DFT results

## 3C-SiC (F-43m) with In on 3.12% of the C sites (1.5×10²¹ cm⁻³), periodic array of neutral dopants, at the undoped r2SCAN lattice, site symmetry -43m
r2SCAN results
remark: not checked against measurements
mean In nearest-neighbour bond length: 2.284 angstrom
off-site displacement of the indium atom: 0.00 angstrom
total magnetic moment per dopant: 1.06 μB
mean NN distance dNN of the replaced atom (undoped host): 1.887 angstrom

## Zn-site-doped ZnO (P63mc, [In]/([In]+[Zn]) = 2.78%, N_In = 1.2×10²¹ cm⁻³), periodically repeated neutral impurity with 3m point symmetry, at the pure host's r2SCAN lattice constants
r2SCAN results
remark: not checked against measurements
mean In nearest-neighbour bond length: 2.066 angstrom
smallest first-neighbour distance around indium: 2.062 angstrom
maximum nearest-neighbour distance of In: 2.079 angstrom
off-site displacement of the indium atom: 0.02 angstrom
mean NN distance dNN of the replaced atom (undoped host): 1.973 angstrom

## SiGe:In (F-43m, [In] = 1.5×10²¹ cm⁻³, 6.25% of the Ge sublattice), atomically ordered alloy, regular array of charge-neutral dopants, local symmetry -43m, undoped lattice constants from r2SCAN
r2SCAN results
remark: not checked against measurements
mean In nearest-neighbour bond length: 2.519 angstrom
off-site displacement of the indium atom: 0.00 angstrom
mean NN distance dNN of the replaced atom (undoped host): 2.402 angstrom

## 3C-SiC (F-43m) with In on 1.56% of the C sites (7.6×10²⁰ cm⁻³), periodic array of neutral dopants, at the undoped r2SCAN lattice, site symmetry -43m
r2SCAN results
remark: not checked against measurements
mean In nearest-neighbour bond length: 2.282 angstrom
off-site displacement of the indium atom: 0.00 angstrom
total magnetic moment per dopant: 1.06 μB
mean NN distance dNN of the replaced atom (undoped host): 1.887 angstrom

## 3C-SiC (F-43m) at a substitutional In doping level of 7.6×10²⁰/cm³ (1.56% of Si sites), periodically repeated neutral impurity with -43m point symmetry, at the pure host's r2SCAN lattice constants
r2SCAN results
remark: not checked against measurements
mean In nearest-neighbour bond length: 2.124 angstrom
off-site displacement of the indium atom: 0.00 angstrom
total magnetic moment per dopant: 0.88 μB
mean NN distance dNN of the replaced atom (undoped host): 1.887 angstrom

## In-doped SiGe (F-43m, 3.7×10²⁰ cm⁻³, 1.56% of Ge sites substituted), atomically ordered alloy, regular array of charge-neutral dopants, local symmetry -43m, undoped lattice constants from r2SCAN
r2SCAN results
remark: not checked against measurements
mean In nearest-neighbour bond length: 2.514 angstrom
off-site displacement of the indium atom: 0.00 angstrom
mean NN distance dNN of the replaced atom (undoped host): 2.402 angstrom

## heavily In-doped Si3Ge (P-4m2) with 0.694% substitution on the Si sublattice (2.5×10²⁰ cm⁻³), ordered alloy, periodic array of neutral dopants, site beside 2 Si and 2 Ge, at the undoped r2SCAN lattice, site symmetry mm2
r2SCAN results
remark: not checked against measurements; another form is close in energy, and other methods may prefer it
mean In nearest-neighbour bond length: 2.540 angstrom
smallest first-neighbour distance around indium: 2.520 angstrom
maximum nearest-neighbour distance of In: 2.560 angstrom
off-site displacement of the indium atom: 0.03 angstrom
mean NN distance dNN of the replaced atom (undoped host): 2.379 angstrom
average relative change in lattice parameter for an unconstrained cell: 0.099 %